Compound; Symmetry; System; Method; Remark; Result
W5Ag3; Immm; (100) surface, 6.7 Å film; rev-vdW-DF2; doubtful: the cells may differ in a second way, such as a distortion that only some of them made, so their differences needn't come from the stated change; vacuum work function 4.66 eV
Ag8 Sb1; I4/mmm, No. 139; (100) surface, slab thickness = 13.0 Å; LDA; doubtful: it includes the strain energy of another functional's geometry; surface energy 1.35 J m⁻²
Au2 Ba1 O2; I41/amd, No. 141; neutral native barium interstitial, pure-element reservoirs, 30-atom supercell; PBEsol; doubtful: two programs disagree under PBEsol; E_f -0.07 eV
As1 B5 Bi2 P2; P1, No. 1; -; HSE06; -; θD from the mean sound velocity 553.5 K
Ti2V2CrC5; R3m; neutral V-on-Cr antisite, 40-atom cell; PBEsol; -; "DOS near EF (about ±0.4 eV) 0.405 states/eV per atom; M_tot per cell 0.000 μ_B; maximum site-projected spin moment 0.000 μ_B"
Hg4TeSO8; P2; sheet, 2 layers; r²SCAN+D3(BJ); doubtful; valence band maximum below the vacuum level 8.39 eV
Ba3 N1 Sn1; P63/mmc, No. 194; -; LDA; -; DOS near EF (about ±0.4 eV) 0.832 states/eV per atom
Ag3 Au1 Y2; P4mm, No. 99; (110) surface, slab thickness = 10.4 Å; r²SCAN+SOC; -; vacuum work function 3.63 eV
Ag1 Nb1 Rb2 S4; Fddd, No. 70; (010) surface, slab thickness = 16.9 Å; HSE06; -; "avg. NN distance rNN 2.582 Å; separation of the film's two opposite outermost atomic planes 16.11 Å; minimum interatomic distance 2.265 Å"
Sn1 V5; Cmmm, No. 65; -; r²SCAN+D3(BJ); -; cell volume per atom 14.2 Å3/atom
fergusonite lutetium orthoniobate; -; (010) surface, slab thickness = 5.4 Å; rev-vdW-DF2; -; calculated energy gap 3.95 eV
Rh1 Ti2 W1; P4/mmm, No. 123; (110) surface, slab thickness = 4.4 Å; r²SCAN; -; "avg. NN distance rNN 2.551 Å; separation of the film's two opposite outermost atomic planes 2.438 Å; minimum interatomic distance 2.549 Å"
Ca4SnP; P4/mmm; neutral P vacancy, 24-atom cell; HSE06; -; DOS near EF (about ±0.4 eV) 0.371 states/eV per atom
Cd2 Hg1 Mg1 Se4; Pmm2, No. 25; chlorine substituting for selenium (next to 2 Cd and 2 Hg), substituted fraction x = 1/16; HSE06; -; "calculated widest DOS gap near the Fermi level EF 1.451 eV; calculated gap between the highest occupied and lowest unoccupied levels 0.000 eV"
ZrPd2Zn2; P4/mbm; -; r²SCAN; -; "lattice parameter along the a axis 7.405 Å; unit-cell parameter c 2.862 Å; theoretical density 9.203 g cm⁻³; avg. NN distance rNN 2.587 Å; minimum interatomic distance 2.481 Å"
InCoF6; R-3; -; HSE06; -; maximum site-projected spin moment 3.337 μ_B
Ga2 Ir2 Mg1 Ni1 Zr3; Amm2, No. 38; -; r²SCAN; -; formation energy from the elements -0.75 eV atom⁻¹
Mo3 V5; P4/mmm, No. 123; tungsten substituting for molybdenum (site 2 of 2), substituted fraction x = 1/12; r²SCAN; -; "lattice parameter along the a axis 3.044 Å; unit-cell parameter c 12.13 Å; average bond length at the dopant site (8 nearest neighbors) 2.640 Å; relative change in volume per atom 0.086 %"
Al2 N6 Sc3 Y1; Cm, No. 8; oxygen substituting for nitrogen (next to 1 Al and 5 Sc), 16.7% O doping; PBEsol; -; "calculated widest DOS gap near the Fermi level EF 0.822 eV; calculated gap between the highest occupied and lowest unoccupied levels 0.000 eV"
RbNbOBr4; C2; Ba substituting for Rb, 1 in 4; rVV10; -; substitution energy E_sub -1.89 eV
Sr4Ag; R-3m; Au substituting for Ag, 1 in 7; PBEsol; -; "lattice parameter along the a axis 8.710 Å; unit-cell parameter c 10.65 Å; average bond length at the dopant site (6 nearest neighbors) 3.040 Å; relative change in volume per atom -0.439 %"
Ag2 Ge1 Mg1 Te4; I-42m, No. 121; (100) surface, slab thickness = 12.7 Å; HSE06; -; surface energy 0.39 J m⁻²
Al1 Co1 Nb1 Ni1; F-43m, No. 216; neutral niobium-site vacancy, 32-atom simulation cell; PBEsol; -; "average outward breathing displacement of the defect's nearest neighbours -0.427 Å; largest atomic shift in the host crystal 0.967 Å"
indium(II) sulfide; Pnnm, No. 58; iron substituting for sulfur, substituted fraction x = 1/16; r²SCAN+rVV10; doubtful: it relaxed to a cell whose proportions differ from the given one's by over 8%; "M_tot per cell 2 μ_B; maximum site-projected spin moment 2.611 μ_B"